Computed values

HfTiB₄ (P6/mmm), 1 + 1 superlattice
functional: r2SCAN
remark: doubtful: two programs disagree under PBEsol
phonon-limited resistivity at 300 K: 5.9 μΩ cm

Ta₃Mo₃Sb₂ (R32), on the lattice of V3Mo3Sb2
functional: r2SCAN
phonon-limited resistivity at 300 K: 18.3 μΩ cm

Fe2P-type dipalladium silicide
functional: r2SCAN
phonon-limited resistivity at 300 K: 21.9 μΩ cm
experimental value: resistivity 30 μΩ cm

SrPdSn3 (I4mm)
functional: PBEsol
phonon-limited resistivity at 300 K: 22.5 μΩ cm

WIrCu (P4/nmm)
functional: r2SCAN
phonon-limited resistivity at 300 K: 16.1 μΩ cm

Ti₂TaGe (Fm3̄m)
functional: PBEsol
phonon-limited resistivity at 300 K: 32.6 μΩ cm

Zr₂TaCN (C2)
functional: r2SCAN
phonon-limited resistivity at 300 K: 46.9 μΩ cm

MgHf₂C (P6₃/mmc)
functional: r2SCAN
phonon-limited resistivity at 300 K: 19.8 μΩ cm

Sc₃O (R3̄c)
functional: r2SCAN
phonon-limited resistivity at 300 K: 96.2 μΩ cm

TiNiCuZn (F-43m)
functional: r2SCAN
phonon-limited resistivity at 300 K: 45.2 μΩ cm

Y₂PtAu (Amm2)
functional: PBEsol
phonon-limited resistivity at 300 K: 19.1 μΩ cm

WCu (P4/mmm), on the lattice of WIr
functional: PBEsol
phonon-limited resistivity at 300 K: 21.8 μΩ cm

Sr₂Rh₂GeSi (P4mm)
functional: PBEsol
phonon-limited resistivity at 300 K: 26.8 μΩ cm

HfZr3C4 (Pm-3m)
functional: PBEsol
phonon-limited resistivity at 300 K: 16.9 μΩ cm

Sr₂Al₃ (Fdd2), on the lattice of Ca2Al3
functional: PBEsol
phonon-limited resistivity at 300 K: 103.3 μΩ cm

TiWCAs (P6̄m2)
functional: r2SCAN
phonon-limited resistivity at 300 K: 58.0 μΩ cm

La3AlO (Pm-3m)
functional: PBEsol
phonon-limited resistivity at 300 K: 20.2 μΩ cm

Pt₂Zn₂Sn (P3̄m1)
functional: r2SCAN
phonon-limited resistivity at 300 K: 14.6 μΩ cm

IrRh (P4/mmm)
functional: r2SCAN
phonon-limited resistivity at 300 K: 5.4 μΩ cm

SrCuGa2Sn (Imm2)
functional: r2SCAN
phonon-limited resistivity at 300 K: 18.5 μΩ cm

Nb₂W₃Al (R3̄m), on the lattice of Nb2V3Al
functional: r2SCAN
phonon-limited resistivity at 300 K: 13.9 μΩ cm

RuPt₃ (Pmmm)
functional: r2SCAN
phonon-limited resistivity at 300 K: 14.8 μΩ cm

HfTiN2 (Pmma), on the lattice of HfMoN2
functional: PBEsol
phonon-limited resistivity at 300 K: 24.5 μΩ cm

NiZnAl (P4₂/mmc)
functional: PBEsol
phonon-limited resistivity at 300 K: 6.5 μΩ cm

Ta₃Mo₂ (R3̄m)
functional: r2SCAN
phonon-limited resistivity at 300 K: 12.6 μΩ cm

Sr₂PtZn (Amm2)
functional: r2SCAN
phonon-limited resistivity at 300 K: 21.0 μΩ cm

Sr₄Cd (Pm3̄m)
functional: r2SCAN
phonon-limited resistivity at 300 K: 54.4 μΩ cm

La₂SbSe (R3̄m)
functional: r2SCAN
phonon-limited resistivity at 300 K: 27.8 μΩ cm

Y3InO (Pm-3m), on the lattice of Y3AlO
functional: PBEsol
phonon-limited resistivity at 300 K: 20.9 μΩ cm

BaSrTiNbO₆ (F4̄3m), on the lattice of BaSrZrNbO6
functional: PBEsol
phonon-limited resistivity at 300 K: 29.3 μΩ cm

Mg₂Pt (C2/c)
functional: PBEsol
phonon-limited resistivity at 300 K: 9.4 μΩ cm

ZrNbMoCu (F4̄3m), on the lattice of ZrNbMoIr
functional: r2SCAN
phonon-limited resistivity at 300 K: 29.8 μΩ cm